Calculated properties

[perturbation theory (r2SCAN)] Sn₂GeTe₃ (P3m1, no. 156), temperature: 600, bands: hse06, carriers: electrons, doping: 19: high-frequency dielectric constant ε∞ used in the AMSET calculation = 34.4
[the bands' velocities (r2SCAN, with PBEsol's spin-orbit correction)] W₂Ta (I4/mmm, no. 139), spin-orbit: if heavy: ħω_p (r2SCAN, incl. any SOC correction) = 6.35 eV
[DFT-r2SCAN] HgMg₂Te₃ (I-4m2, no. 119), temperature: 300: largest eigenvalue of κ_lat (r2SCAN, phonon BTE, T = 300 K) = 2.01 W/m-K, isotopically pure average lattice thermal conductivity at 300 K (r2SCAN, BTE) = 1.66 W/m-K, four-phonon contribution to the total scattering rate of heat-carrying phonons at 300 K (BTE, r2SCAN) = 26.6 %, thermal-conductivity-weighted median phonon mean free path at 300 K from r2SCAN BTE calculations = 19.9 nm, r2SCAN-BTE κl ∥ a at 300 K = 2.01 W/m-K, lattice thermal conductivity along the b axis at 300 K (BTE, r2SCAN) = 2.01 W/m-K
[DFT-r2SCAN] Ge₂SiO₆ (P4₂/mnm, no. 136), temperature: 300: largest eigenvalue of κ_lat (r2SCAN, phonon BTE, T = 300 K) = 42.36 W/m-K, isotopically pure average lattice thermal conductivity at 300 K (r2SCAN, BTE) = 38.15 W/m-K, four-phonon contribution to the total scattering rate of heat-carrying phonons at 300 K (BTE, r2SCAN) = 1.8 %, thermal-conductivity-weighted median phonon mean free path at 300 K from r2SCAN BTE calculations = 90.0 nm, r2SCAN-BTE κl ∥ a at 300 K = 33.45 W/m-K, lattice thermal conductivity along the b axis at 300 K (BTE, r2SCAN) = 33.45 W/m-K
[DFT-r2SCAN] Zn₄Ag₈La (I4/mmm, no. 139): modulus of elasticity in shear = 25 GPa, modulus of elasticity = 70 GPa
[r2SCAN+rVV10] Al₇Sb₉ (F-43m, no. 216): mass density = 4.40 g cm⁻³, decomposition energy (negative if stable) = 96 meV atom⁻¹, cohesive energy per atom = 3.32 eV atom⁻¹, density of states at the Fermi energy = 0.14 per eV per atom
[r2SCAN+rVV10] ZnSi₂S (R3m, no. 160), temperature: 300: largest eigenvalue of κ_lat (r2SCAN, phonon BTE, T = 300 K) = 22.58 W/m-K, isotopically pure average lattice thermal conductivity at 300 K (r2SCAN, BTE) = 22.28 W/m-K, four-phonon contribution to the total scattering rate of heat-carrying phonons at 300 K (BTE, r2SCAN) = 8.4 %, thermal-conductivity-weighted median phonon mean free path at 300 K from r2SCAN BTE calculations = 88.7 nm, r2SCAN-BTE κl ∥ a at 300 K = 22.58 W/m-K, lattice thermal conductivity along the b axis at 300 K (BTE, r2SCAN) = 22.58 W/m-K
[r2SCAN+rVV10] Be₃ZnSe₄ (P3m1, no. 156): net spin moment = 0.00 μ_B/atom
[r2SCAN+rVV10] Ta2Co2InSb (P-4m2): mass density = 11.60 g cm⁻³, decomposition energy (negative if stable) = 14 meV atom⁻¹, cohesive energy per atom = 5.56 eV atom⁻¹
[G0W0 with spin-orbit coupling] Be₂Sr₈GeSi₅B₄O₂₈ (P-4, no. 81): calculated bandgap energy = 7.79 eV
[GW (G0W0 from r2SCAN)] AlGa₃La₂N₆ (P1, no. 1), start: r²SCAN: calculated bandgap energy = 2.87 eV
[HSE06 with spin-orbit coupling where it matters, over all directions] PtGeS (Pca21), carriers: electrons: electron effective mass m* = 0.27 m_0
[DFT-HSE06] orthorhombic SnCa₂: calculated Eg (direct) = 0.39 eV; vs experiment: band gap = 0.9 eV (298 K)
[r2SCAN+rVV10, without spin-orbit coupling, at 300 K] 1T-HfSe2 (P-3m1): electron density-of-states effective mass = 1.77 m_0, valence-band DOS effective mass = 1.95 m_0
[DFT-r2SCAN] MnCrV₂Si (R3m, no. 160), (11-20) surface plane: surface formation energy = 2.53 J m⁻²
[DFT-r2SCAN] Zr₃AlN₂ (P6₃/mmc, no. 194), (10-12) surface plane: surface formation energy = 1.87 J m⁻²